Calculated properties

DFT-PBEsol predicts that KNaThCl6 [Cm] has an average nearest-neighbor distance at the 6-coordinate Th site of 2.672 Å.